nitratine (NaNO3) in R-3c, Ge substituting for N, 12.5% Ge by r²SCAN -> cell spin magnetic moment 0.997 Bohr magnetons, maximum spin magnetic moment on a single atom 0.234 Bohr magnetons